DD-r2SCAN + one-dimensional multiphonon theory with HSE06 coupling gives Ga-site Be adjacent to a vacancy on the Ga sublattice (Be_{Ga}–V_{Ga}) in hexagonal GaN (net spin 3 μB at charge -1 and 2 μB at charge -2, in a metastable form at charge -2) (remark: the spin is unsure; the carrier changes its orbital on the way; from an extrapolated curve; other routes probably dominate; such values missed their lab check badly, and real capture can be far faster) a hole trapping cross-section at 300 K, direct multiphonon mechanism, trap charge -2 before capture of 1.8e-22 cm². RPBE//r2SCAN+rVV10 gives the reaction O-SiH(NMe2)2* + NH3 → O-SiH(NH2)(NMe2)* + HNMe2 (co-reactant's ligand exchange; following O-H* + SiH(NMe2)3 → O-SiH(NMe2)2* + HNMe2; the grafted Si is bonded to one O of the surface) on α-cristobalite SiO2(101) with 4.9 single silanols per nm² (1.63 nm² cell) (remark: r2SCAN+rVV10 missed its lab check on barriers; a higher saddle may lie on the way; the saddle covers only a later part of the step; the saddle may be that of another motion) an activation barrier, largest rise from a minimum to a saddle of 0.91 eV and a relative energy of the transition state (zero = separated reactants) of 0.57 eV.